## AgScF4 in Cmmm
r2SCAN shifted to the HSE06 gap results
refractive index at 589 nm (along a): 1.60
refractive index at 589 nm (along b): 1.51
refractive index at 589 nm (along c): 1.56

## Zr(SeO3)2 in P-3m1
r2SCAN+rVV10 shifted to the HSE06 gap results
refractive index at 589 nm (across c): 2.01
refractive index at 589 nm (along c): 1.78

## YBi15Ti12O48 in P1
r2SCAN shifted to the HSE06 gap + SOC results
refractive index at 589 nm (at 14° from a): 2.47
refractive index at 589 nm (at 23° from c): 2.48
refractive index at 589 nm (along b): 2.53

## InCrS3 in P2_1/m
r2SCAN+rVV10 shifted to the HSE06 gap results
refractive index at 589 nm (at 30° from c): 3.10
refractive index at 589 nm (at 30° from a): 3.35
refractive index at 589 nm (along b): 3.43

## Rb2ReCl4F2 in C2/m
r2SCAN+rVV10 shifted to the HSE06 gap results
refractive index at 589 nm (at 50° from a): 1.67
refractive index at 589 nm (at 39° from c): 1.84
refractive index at 589 nm (nearly perpendicular to the ac plane): 1.86

## Pb4CrSb3O13 in R3m
r2SCAN+U shifted to the HSE06 gap results
refractive index at 589 nm (across c): 2.32
refractive index at 589 nm (along c): 2.33

## CsNa2BiCl6 in R3
r2SCAN+rVV10 shifted to the HSE06 gap results
refractive index at 589 nm (across c): 1.84
refractive index at 589 nm (along c): 1.83

## CsK4CuAs2 in P6_3/mmc
r2SCAN+rVV10 shifted to the HSE06 gap results
refractive index at 589 nm (across c): 2.81
refractive index at 589 nm (along c): 3.75

## BiZrNbO6 in P-31c
r2SCAN shifted to the HSE06 gap + SOC results
refractive index at 589 nm (across c): 2.47
refractive index at 589 nm (along c): 2.41

## C7H5ClO2Ru in P2_1/c
r2SCAN+rVV10 shifted to the HSE06 gap results
refractive index at 589 nm (along b): 1.83
refractive index at 589 nm (at 3° from c): 1.84
refractive index at 589 nm (nearly perpendicular to the bc plane): 2.00

## GaGeAsS in P3m1
r2SCAN+rVV10 shifted to the HSE06 gap results
refractive index at 589 nm (across c): 3.36
refractive index at 589 nm (along c): 3.20

## Rb2MgPu2Se6 in C2/m
r2SCAN+rVV10 shifted to the HSE06 gap results
refractive index at 589 nm (at 3° from c): 2.28
refractive index at 589 nm (along b): 2.65
refractive index at 589 nm (nearly perpendicular to the bc plane): 2.73

## MnInAlF6 in P312
r2SCAN+U shifted to the HSE06 gap results
refractive index at 589 nm (across c): 1.60
refractive index at 589 nm (along c): 1.57

## Ba2Ca2SbAsO in I4mm
r2SCAN+rVV10 shifted to the HSE06 gap results
refractive index at 589 nm (across c): 3.01
refractive index at 589 nm (along c): 3.06

## K2ScPuTe4 in P2/m
r2SCAN+rVV10 shifted to the HSE06 gap results
refractive index at 589 nm (perpendicular to the ab plane): 2.57
refractive index at 589 nm (along b): 2.88
refractive index at 589 nm (along a): 3.08

## NaCO2Cl in C2/m
r2SCAN shifted to the HSE06 gap results
refractive index at 589 nm (along b): 1.45
refractive index at 589 nm (at 55° from c): 1.45
refractive index at 589 nm (at 31° from a): 1.68

## Eu(H2SO4)2(HSO4)2 in P-1
r2SCAN+rVV10 shifted to the HSE06 gap results
refractive index at 589 nm (at 53° from c): 1.52
refractive index at 589 nm (at 22° from b): 1.56
refractive index at 589 nm (at 39° from c): 1.57

## CuC2N8·H2O in C2/c
r2SCAN shifted to the HSE06 gap results
refractive index at 589 nm (at 56° from c): 1.65
refractive index at 589 nm (along b): 1.75
refractive index at 589 nm (at 17° from a): 1.89

## LaPrCr2O8 in I-4m2
r2SCAN+U shifted to the HSE06 gap results
refractive index at 589 nm (across c): 2.05
refractive index at 589 nm (along c): 2.18

## LaHPo in P-6m2
r2SCAN shifted to the HSE06 gap + SOC results
refractive index at 589 nm (across c): 3.67
refractive index at 589 nm (along c): 3.87

## C8H11ClCoN3O5P in C2/m
r2SCAN+rVV10 shifted to the HSE06 gap results
refractive index at 589 nm (at 25° from c): 1.51
refractive index at 589 nm (along b): 1.73
refractive index at 589 nm (at 15° from a): 1.82

## LiSc2RuO6 in P2_1/c
r2SCAN shifted to the HSE06 gap results
refractive index at 589 nm (at 21° from c): 2.47
refractive index at 589 nm (along b): 2.52
refractive index at 589 nm (at 52° from a): 2.58

## C6H4N2O2S in P2_1/c
r2SCAN+rVV10 shifted to the HSE06 gap results
refractive index at 589 nm (at 21° from c): 1.54
refractive index at 589 nm (at 32° from a): 1.95
refractive index at 589 nm (along b): 2.31

## K2Ag2MgCl6 in R-3m
r2SCAN+rVV10 shifted to the HSE06 gap results
refractive index at 589 nm (across c): 1.75
refractive index at 589 nm (along c): 1.69

## Na3NiSc2O6 in C2/m
r2SCAN+U shifted to the HSE06 gap results
refractive index at 589 nm (at 30° from c): 1.97
refractive index at 589 nm (at 6° from b): 2.18
refractive index at 589 nm (at 13° from a): 2.36

## TaVF6 in R-3m
r2SCAN+U shifted to the HSE06 gap results
refractive index at 589 nm (across c): 1.68
refractive index at 589 nm (along c): 1.65

## NaScSn2Cl8 in P2/m
r2SCAN+rVV10 shifted to the HSE06 gap results
refractive index at 589 nm (along b): 2.03
refractive index at 589 nm (at 6° from a): 2.05
refractive index at 589 nm (nearly perpendicular to the ab plane): 2.08

## CrP4O12 in P2_1
r2SCAN+U shifted to the HSE06 gap results
refractive index at 589 nm (nearly perpendicular to the ab plane): 0.50
refractive index at 589 nm (along b): 1.08
refractive index at 589 nm (at 7° from a): 1.73

## K3Bi3NpS8 in R-3m
r2SCAN+rVV10 shifted to the HSE06 gap results
refractive index at 589 nm (across c): 2.75
refractive index at 589 nm (along c): 2.42

## NaLiWS4 in Cmcm
r2SCAN+rVV10 shifted to the HSE06 gap results
refractive index at 589 nm (along a): 2.49
refractive index at 589 nm (along b): 2.56
refractive index at 589 nm (along c): 2.53

## Mn2GeSe4 in I-42m
r2SCAN+rVV10 shifted to the HSE06 gap results
refractive index at 589 nm (across c): 2.79
refractive index at 589 nm (along c): 2.77

## NaRaY(BO3)2 in R-3
r2SCAN shifted to the HSE06 gap results
refractive index at 589 nm (across c): 1.73
refractive index at 589 nm (along c): 1.69